gaseous TaF4Cl, name: chlorotetrafluorotantalum by binary-encounter-Bethe (BEB) theory on G0W0 levels//ωB97X-D3(BJ) (remark: not checked against measurements) => total electron-impact ionization cross section at 15 eV 0.251 Å², total electron-impact ionization cross section at 20 eV 2.12 Å², total electron-impact ionization cross section at 30 eV 5.68 Å², total electron-impact ionization cross section at 50 eV 9.27 Å², total electron-impact ionization cross section at 70 eV 10.7 Å², total electron-impact ionization cross section at 100 eV 11.2 Å²
gaseous SeO2(OH)2, name: dihydroxodioxoselenium by binary-encounter-Bethe (BEB) theory on G0W0 levels//ωB97X-D3(BJ) (remark: not checked against measurements) => total electron-impact ionization cross section at 15 eV 0.533 Å², total electron-impact ionization cross section at 20 eV 2.24 Å², total electron-impact ionization cross section at 30 eV 5.27 Å², total electron-impact ionization cross section at 50 eV 8.37 Å², total electron-impact ionization cross section at 70 eV 9.47 Å², total electron-impact ionization cross section at 100 eV 9.76 Å²
gaseous NbF2Cl3, name: trichlorodifluoroniobium by binary-encounter-Bethe (BEB) theory on G0W0 levels//ωB97X-D3(BJ) (remark: not checked against measurements) => total electron-impact ionization cross section at 15 eV 1.14 Å², total electron-impact ionization cross section at 20 eV 4.74 Å², total electron-impact ionization cross section at 30 eV 9.88 Å², total electron-impact ionization cross section at 50 eV 14.4 Å², total electron-impact ionization cross section at 70 eV 15.6 Å², total electron-impact ionization cross section at 100 eV 15.6 Å²
gaseous CH3CF2CH3, name: 2,2-difluoropropane by binary-encounter-Bethe (BEB) theory on G0W0 levels//ωB97X-D3(BJ) (remark: not checked against measurements) => total electron-impact ionization cross section at 15 eV 0.258 Å², total electron-impact ionization cross section at 20 eV 1.95 Å², total electron-impact ionization cross section at 30 eV 5.15 Å², total electron-impact ionization cross section at 50 eV 8.36 Å², total electron-impact ionization cross section at 70 eV 9.46 Å², total electron-impact ionization cross section at 100 eV 9.73 Å²
gaseous SnF4(CO), name: carbonyltetrafluorotin by binary-encounter-Bethe (BEB) theory on G0W0 levels//ωB97X-D3(BJ) (remark: not checked against measurements) => total electron-impact ionization cross section at 15 eV 0.00261 Å², total electron-impact ionization cross section at 20 eV 1.37 Å², total electron-impact ionization cross section at 30 eV 4.62 Å², total electron-impact ionization cross section at 50 eV 8.10 Å², total electron-impact ionization cross section at 70 eV 9.55 Å², total electron-impact ionization cross section at 100 eV 10.2 Å²
gaseous AlOF2, name: difluorooxoaluminium by binary-encounter-Bethe (BEB) theory on G0W0 levels//ωB97X-D3(BJ) (remark: not checked against measurements) => total electron-impact ionization cross section at 15 eV 0.0798 Å², total electron-impact ionization cross section at 20 eV 1.01 Å², total electron-impact ionization cross section at 30 eV 2.87 Å², total electron-impact ionization cross section at 50 eV 4.84 Å², total electron-impact ionization cross section at 70 eV 5.62 Å², total electron-impact ionization cross section at 100 eV 5.93 Å²